{"compound": "orthorhombic TiVO4", "space_group": "Cmmm, No. 65", "method": "r2SCAN+U", "elastic shear modulus [GPa]": 126, "elastic modulus [GPa]": 324, "Poisson's ratio (μ)": 0.28, "density [g/cm^3]": 4.45, "inverse volume compressibility [GPa]": 248, "Ranganathan–Ostoja-Starzewski anisotropy index": 1.3}
{"compound": "tetragonal SrCo4Ge6", "space_group": "I-42m, No. 121", "method": "r2SCAN", "elastic shear modulus [GPa]": 63.9, "elastic modulus [GPa]": 164, "Poisson's ratio (μ)": 0.29, "density [g/cm^3]": 7.41, "inverse volume compressibility [GPa]": 128, "Ranganathan–Ostoja-Starzewski anisotropy index": 2.6}